Calculated properties

RuCu₅Al (#160) was studied in EV93, where its N(E) within ~0.2 eV of EF equals 0.610 states/eV per atom. Within TM, WCo6 (I4/mmm) (remark: doubtful) is found to have a N(E) within ~0.2 eV of EF of 1.006 states/eV per atom. Ag₂InGaSe₄ (#82) was studied in HSE06, where its E_f equals -0.5 eV atom⁻¹. Within HSE06+D3(BJ), C₇H₉NO₆S (#2) (P = 0.5 GPa) is found to have a computed Eg of 4.2 eV. Cs4CrSe4 (I-42m) was studied in optB88-vdW, where its total magnetic moment per atom equals 0.2 μ_B/atom. MnRhBi₃ (#65) was studied in PBEsol (remark: doubtful: it relaxed to a cell whose proportions differ from the given one's by over 8%), where its total magnetic moment per atom equals 0.7 μ_B/atom. SnZrS3Te (P3m1) was studied in r2SCAN-L, where its N(E) within ~0.2 eV of EF equals 0.263 states/eV per atom. Within PET-OMat-S (machine-learned potential), PbSn2HgTe4 (Imma) (Imma order with 62% unlike pairs) is found to have a polycrystalline shear wave velocity of 1.336 km/s and a Debye characteristic temperature from elastic data of 140.0 K.